Computed values

[DFT (r2SCAN)] (010) Cr7Nb5O24 surface (Cmm2, #35): E_vac − EF = 6.14 eV